Computed values

the aqueous cleavage of the Ga-O bond of Ga(OH)2(H2O)-OIn(OH)2(H2O) (a cluster model of an oxide of In, Ga, Zn or Sn, such as IGZO or ITO) by HF with H3O⁺, 3 further explicit waters, etchant at 1 mol/L, its parts already together, a path on which the metal first binds the new group / ωB97M-V/SMD//B3LYP-D4 (remark: this method missed its lab check; the change with temperature is unreliable; the metal has fewer neighbors than in many solids, so may react far more easily than its film; the metal may hold too few waters; ωB97M-V's barriers on metals are below measured ones; forms with a further bridge, which can be much lower, were left out) / activation free energy at 80 °C (largest rise from the reactants or any earlier minimum) 29.0 kJ/mol / log10 of the per-bond transition state theory rate in s⁻¹ at 80 °C with 1 M preformed etchant complex 8.6
Si–Si bond cleavage by aqueous NH2O⁻ at the (100)-like SiH(OH)-Si edge site of the H-terminated Si10 cage cluster, 1 M etchant, 3 more waters treated explicitly, associative channel / ωB97M-V/SMD//B3LYP-D4 (remark: this method missed its lab check; the change with temperature is unreliable) / activation free energy at 80 °C (largest rise from the reactants or any earlier minimum) 43.3 kJ/mol / log10 of the pseudo-first-order Eyring rate constant per bond in s⁻¹ at 80 °C and 1 mol/L etchant 6.5
oxidative attack of H2O2 on the Si–Ge bond of the Si(OH)F2–GeH3 cluster model of SiGe in water, 1 M etchant, +3 explicit H2O, multi-step oxidation / ωB97M-V/SMD//B3LYP-D4 (remark: this method missed its lab check; the change with temperature is unreliable; ωB97M-V's barriers for Ge and SiGe are far above those from measured etch rates) / activation free energy at 80 °C (largest rise from the reactants or any earlier minimum) 81.1 kJ/mol / log10 of the pseudo-first-order Eyring rate constant per bond in s⁻¹ at 80 °C and 1 mol/L etchant 0.9
reaction of H3PO4 with Ga(OH)F(H2O)–OGa(OH)2(H2O) (model compound for Ga2O3) that cleaves the Ga–O linkage in aqueous solution, plus 3 explicit H2O, etchant conc. 1 M, route beginning with attachment of the incoming group to the metal / ωB97M-V/SMD//B3LYP-D4 (remark: this method missed its lab check; the change with temperature is unreliable; the metal has fewer neighbors than in many solids, so may react far more easily than its film; the metal may hold too few waters; ωB97M-V's barriers on metals are below measured ones; forms with a further bridge, which can be much lower, were left out) / activation free energy at 80 °C (largest rise from the reactants or any earlier minimum) 57.9 kJ/mol / log10 of the pseudo-first-order Eyring rate constant per bond in s⁻¹ at 80 °C and 1 mol/L etchant 4.3 / activation free energy at 160 °C (largest rise from the reactants or any earlier minimum) 58.8 kJ/mol / log10 of the pseudo-first-order Eyring rate constant per bond in s⁻¹ at 160 °C and 1 mol/L etchant 5.9
aqueous Si-O bond rupture in the Si(NH2)(OH)2-OSiH3 cluster model of Si oxynitride with H3PO4 and H3O⁺ as co-reactants, associative route in 1 M pre-associated etchant with 3 extra explicit solvent waters / ωB97M-V/SMD//B3LYP-D4 (remark: this method missed its lab check; the change with temperature is unreliable; B3LYP-D4 and ωB97M-V disagree, so the saddle may be misplaced) / activation free energy at 80 °C (largest rise from the reactants or any earlier minimum) 48.1 kJ/mol / log10 of the per-bond transition state theory rate in s⁻¹ at 80 °C with 1 M preformed etchant complex 5.7 / activation free energy at 160 °C (largest rise from the reactants or any earlier minimum) 65.4 kJ/mol / log10 of the per-bond transition state theory rate in s⁻¹ at 160 °C with 1 M preformed etchant complex 5.1
aqueous cleavage of the Si-O bond of Si(OH)3-OPO(OH)2 (a cluster model of phosphosilicate glass) by HO2⁻ (keeping its O-O bond), 1 M etchant, 3 more waters treated explicitly, associative channel / ωB97M-V/SMD//B3LYP-D4 (remark: this method missed its lab check; the change with temperature is unreliable) / activation free energy at 80 °C (largest rise from the reactants or any earlier minimum) 65.9 kJ/mol / log10 of the pseudo-first-order Eyring rate constant per bond in s⁻¹ at 80 °C and 1 mol/L etchant 3.1
HO2⁻ oxidation of the Si–C bond of the low-k organosilicate model cluster Si(OH)2F–CH3 in water, 1 M etchant, +3 explicit H2O, multi-step oxidation / ωB97M-V/SMD//B3LYP-D4 (remark: this method missed its lab check; the change with temperature is unreliable; probably too high, as this functional overestimates saddles with a long O-O bond) / activation free energy at 80 °C (largest rise from the reactants or any earlier minimum) 128.6 kJ/mol / log10 of the pseudo-first-order Eyring rate constant per bond in s⁻¹ at 80 °C and 1 mol/L etchant -6.1
the aqueous cleavage of the Si-N bond of Si(SiH3)2(NH2)-NHSiH3 (a cluster model of silicon-rich nitride) by HF with H3O⁺, 3 further explicit waters, etchant at 1 mol/L, its parts already together, associative path / ωB97M-V/SMD//B3LYP-D4 (remark: this method missed its lab check; the change with temperature is unreliable; probably overstates the barrier, as another protonated group would leave first; rough, as its top isn't a saddle; ωB97M-V's Si-N barriers are far below those from measured etch rates) / activation free energy at 80 °C (largest rise from the reactants or any earlier minimum) 20.8 kJ/mol / log10 of the per-bond transition state theory rate in s⁻¹ at 80 °C with 1 M preformed etchant complex 9.8